| crystal | symmetry | theory | remark | excess enthalpy over a mechanical mixture of Cmcm SrAgAsO₄ and Cmcm SrAgPO₄ [meV/atom] |
|---|---|---|---|---|
| Sr2Ag2AsPO8 | Amm2 | TPSS | doubtful: it includes the strain energy of another functional's geometry | 4.077 |